Substitutional Hf in bcc molybdenum was studied in PBEsol (remark: this method missed its lab check), where its diagonal component of the isotropic elastic dipole tensor, P11 = P22 = P33 (positive for lattice expansion) equals 6.8 eV. A Mo-for-Mg substitution in tetragonal magnesium fluoride was studied in r2SCAN with HSE06 band edges (remark: less sure for a partly filled d or f shell; an unsure finite-size correction; the host's gap may be too narrow), where its charge-state transition level (+/2+) referenced to the VBM equals 2.67 eV and its charge-state transition level (+/2+) under the CBM equals 6.80 eV. gaseous Ga(OCH3)3 was studied in rev-vdW-DF2//r2SCAN+rVV10 (remark: only r2SCAN+rVV10 has a lab check's verdict), where its ΔE_dim per dimer, negative when the dimer is bound equals -1.85 eV. Within r2SCAN+rVV10, one CH4 molecule in Si32P4O74 model of phosphosilicate glass with one phosphorus atom per eight silicon atoms (at one supercell's bottleneck, ringed by 7 Si, 2 P and 9 O atoms and centred 1.8 Å from the nearest atom of the empty host, with a closest H–O contact of 2.02 Å) (remark: not checked against measurements; the glass is a bond-switching model) is found to have a percolation barrier for permeation through the glass, measured from the free gas of 1.63 eV, a diffusion barrier (highest point on the lowest-barrier path through the glass, relative to the lowest-energy site) of 1.95 eV and a ΔE_ZPE for the barrier to permeation of 0.16 eV. the RP-type layered perovskite Ca3Ti2O7 ((001) film at -2% biaxial strain, space group Cmc21, the ideal Ruddlesden-Popper cell's axes a ≤ b) was studied in LDA (remark: not checked against measurements), where its lattice constant a equals 3.711 Å, its lattice parameter b equals 3.711 Å, its unit-cell edge length c equals 19.477 Å, its volume per formula unit equals 134.10 Å3 and its avg. ∠M–X–M (X = anion linking MX₆ octahedra) equals 154.2 deg. the gas-phase dissociation SiHF2Cl⁺ → SiHFCl⁺ + F was studied in ωB97M-V//ωB97X-D3(BJ) (remark: not checked against measurements), where its energy change on dissociation at 0 K equals 2.61 eV. Within PBEsol on rescaled r2SCAN geometries, a self-supporting film (orientation (10-10), thickness 0.35 nm) of VSi2 (vanadium disilicide) in P6222 (5-atomic-layer slab with two Si-terminated surfaces, each cleaved 0.64 Å above the underlying Si layer) (remark: this method missed its lab check on elements' work functions) is found to have a Φ of 4.52 eV. the Hf adatom on (112)-oriented D022 Al3Hf with an outermost layer of Al (surface atoms displaced to the lowest-energy structure found in the as-cut cell) was studied in RPBE + transition-state theory with r2SCAN vibrations (remark: the same calculation in r2SCAN missed its lab check on pure metals' adatoms; its lowest form is Hf on Al's site plus Al adatom; a lower path may exist; no saddle was resolved above the path's highest minimum; the saddle point is unconfirmed; uses lower magnetic states in which it wasn't relaxed), where its log10 D_defect (cm²/s) at 300 °C, ⊥ [11-1] equals -15.4, its decimal logarithm of the thickness-weighted surface mass diffusivity δD in cm³/s at 100 °C, across [11-1], in the stoichiometric crystal equals -49.7, its decimal logarithm of the thickness-weighted surface mass diffusivity δD in cm³/s at 300 °C, across [11-1], in the stoichiometric crystal equals -35.7 and its decimal logarithm of the thickness-weighted surface mass diffusivity δD in cm³/s at 400 °C, across [11-1], in the stoichiometric crystal equals -31.8.